First-principles data

At the PBEsol ΔSCF on r²SCAN+rVV10 geometries level, a surface Hf atom (bonded to 6 O and H; 1.7 Å below the adsorbate-free surface's top heavy atom) beside reacted Ta(NMe2)5 (turned into C10H31N5Ta (with H from the slab, on Hf and O)) on hydroxylated m-HfO2(-111) slab with 2.3 singly coordinated and 2.3 bridge-bonded OH groups per nm² of surface (θ = 0.76 nm⁻²) (remark: its lab check passed, but had no case like this; other products may be lower; less sure, as electrons probably drifted into a level that the hole pulls down; less sure for a transition metal in a compound) shows an EB(Hf 4f7/2) − EB(substrate Hf 4f7/2) of 0.13 eV. According to rev-vdW-DF2//r²SCAN+rVV10, CH3 adsorbed on α-quartz SiO2(0001) with 9.7 geminal silanols per nm² (coverage 0.70 per nm², intact) (remark: the same calculation in r2SCAN+rVV10 missed its lab check) has an adsorption energy, defined as E(adsorbate/surface) − E(surface) − E(free adsorbate) of -0.15 eV.